AgHoPb (P6₃mc), (10-12) surface / DFT (r2SCAN) (remark: on the Ag side of (10−12), nearest to Ag and Ho) / energy of dissociatively adsorbed CH₄ with adjacent fragments, using the r²SCAN functional: -0.16 eV
20 µm of 3C-AlGaN2, doped to 1.4e16 cm⁻³ / Band-to-band tunnelling model with HSE06 gap and PBE momentum matrix elements / log10 of the tunneling current at the breakdown voltage: -15.2 A/cm²